First-principles data

When cerium beryllium sulfide (Ce2BeS4) (P21/m, no. 11) is calculated with r2SCAN, the magnetic moment is 0.00 μB/atom.